Simulation summary

ordered Ga$_{0.6}$Al$_{0.4}$P$_{0.6}$Sb$_{0.4}$ (space group Imm2, orthorhombic), -3% biaxial strain in the (001) plane by PBE0 → theoretical smallest direct gap 1.675 eV
CaCdSeTe$_{2}$Zn (space group C2, monoclinic) by HSE06 → theoretical smallest direct gap 2.054 eV
MgNaP (space group P4/nmm, tetragonal) by HSE06 → theoretical smallest direct gap 2.501 eV
Rb2HgSe2 (space group I4/mmm), on the lattice of K2HgSe2 by GW (G₀W₀@PBE) → theoretical smallest direct gap 3.337 eV